First-principles data

Compound; Theory; Atomic volume [Å³ per atom]
cubic perovskite strontium hafnium sulfide; DFT-PBE; 24.5